{"formula": "Cr2SnV3(PO4)6", "sg": "P1", "xc": "r²SCAN+U", "DOS at EF with SOC [per eV per atom]": 0.27}